1. WO3 (tungsten(VI) oxide) (No. 113), tungsten-site zirconium (Zr_W), substitution level 1/8: DFT-PBEsol substitution energy 0.87 eV
2. CsTlTe(11-20) (No. 156), 7.5 Å thin film: HISS+SOC calculated minimum vertical band gap 1.616 eV
3. CaNiGa2(110) (No. 63), 3.7 Å thin film: SG4 (remark: doubtful: it includes the strain energy of another functional's geometry) surface energy per unit area 1.26 J/m2
4. Pb3SeTe2(100) (No. 59), 6.7 Å thin film: DFT (r2SCAN) surface energy per unit area 0.52 J/m2
5. La3MnInS7 (P63): DFT-PBEsol (remark: not the ground state) direction-averaged hole mass mh (harmonic mean) 2.409 m0, GH 26.03 GPa, Hill Young's modulus EH 67.29 GPa, C11 100.4 GPa, C12 32.27 GPa, C13 43.54 GPa
6. VPd2, (100) slab, ca. 12 Å thick, outermost palladium exchanged for copper: DFT (r2SCAN) E_vac − EF 4.50 eV
7. Ti4BN2 (Cmcm), S substituting for B, 1 in 6: hybrid DFT (HSE06) density of states within about 0.4 eV of the Fermi energy 0.285 states/eV per atom
8. AlGaB4 (No. 71): DFT (LDA) (remark: doubtful: it includes the strain energy of another functional's geometry) alloy formation enthalpy from the P6/mmm parent compounds AlB2 and GaB2 13.49 meV per atom
9. Ra2TeF2 (No. 139): HSE12s calculated band-gap energy 3.30 eV
10. Bi4Sb2Se3Te6 (No. 156), neutral selenium-on-tellurium antisite defect (Se_Te) (site 3 of 6), 60-atom cell, chemical potentials of the pure elements: SevenNet-0+D3(BJ) (machine-learned potential) formation energy E_f -0.20 eV
11. B11 TiAu (No. 129), gold-site bismuth (Bi_Au), with 25% bismuth: hybrid DFT (HSE06) density of states within about 0.4 eV of the Fermi energy 0.700 states/eV per atom
12. 2H-molybdenum diselenide (No. 194), molybdenum-site sodium (Na_Mo), substitution level 1/8: r²SCAN+rVV10 (remark: doubtful: the moment doesn't fit the electron count, so bands are partly filled on this k-mesh) total spin moment ms of the cell 2.745 μB, largest atomic spin magnetic moment 0.550 μB
13. NiZn6 (Cmcm): DFT (r2SCAN) lattice constant a 7.256 Å, cell length b 6.410 Å, cell parameter along the c axis 8.343 Å
14. Ba3O2(110) (No. 109), 8.2 Å thin film: DFT (r2SCAN) E_vac − EF 1.92 eV
15. NbRu3Al2 (No. 123), aluminum-site zinc (Zn_Al), substitution level 1/8: DFT-PBEsol density of states within about 0.4 eV of the Fermi energy 0.512 states/eV per atom
16. YScSb(100) (No. 129), 10.7 Å thin film: r²SCAN+SOC density of states within about 0.2 eV of the Fermi energy 1.085 states/eV per atom
17. PtAu5Cu6 (Immm), (001) surface, 11.8 Å film: DFT-PBEsol surface energy per unit area 1.49 J/m2
18. La3GaO (No. 123), neutral interstitial gallium (Ga_i), simulation box of 25 atoms: r²SCAN+SOC density of states within about 0.4 eV of the Fermi energy 0.741 states/eV per atom
19. Al2B3As3Sb2 (No. 44): r²SCAN+D3(BJ) ΔEf 0.11 eV/atom
20. CaCuO2 (P4/mmm): DFT (r2SCAN) volume per atom 11.7 Å³ per atom
21. alpha-PbO2-type germania, germanium-site sodium (Na_Ge), substitution level 1/16: DFT-PBEsol substitution energy 7.00 eV
22. Pd5Sn (Cmme), (110) surface, 9.1 Å film: DFT (r2SCAN) ⟨dNN⟩ 2.750 Å, film thickness (nucleus to nucleus) 6.874 Å, minimum distance between any two atoms 2.703 Å
23. GaBAl6N4As4 (No. 1): hybrid DFT (HSE06) (remark: doubtful: it includes the strain energy of another functional's geometry) ΔEf -0.60 eV/atom
24. ScIrGa2, (110) film, about 8 Å thick (on the ordered crystal's own axes): hybrid DFT (HSE06) density of states within about 0.2 eV of the Fermi energy 0.478 states/eV per atom